crystal; symmetry; method; result
tetragonal AgLa2; P4/mmm; r²SCAN; "average DOS within approximately ±0.2 eV of the Fermi level 1.285 states/eV per atom; unscreened plasma energy averaged over polarisation directions 3.784 eV; in-plane Drude plasma frequency 4.088 eV; c-axis Drude plasma frequency 3.087 eV; product of resistivity and electron mean free path, averaged over directions 13.29 10⁻¹⁶ Ω m²; product of resistivity and electron mean free path in the ab plane 10.82 10⁻¹⁶ Ω m²"
trigonal CsIrS2; P-3m1; r²SCAN; "theoretical density 7.093 g/cm3; mean nearest-neighbour distance 2.675 Å; lattice parameter a 3.734 Å; unit cell dimension c 7.548 Å; mean distance d_avg of the 14 nearest atoms from the Cs site 3.608 Å"
orthorhombic WTaMo4; Cmmm; HSE12s; average DOS within approximately ±0.2 eV of the Fermi level 0.384 states/eV per atom
Au2HPS4; P1; r2SCAN+D3(BJ); atomic volume 21 Å^3/atom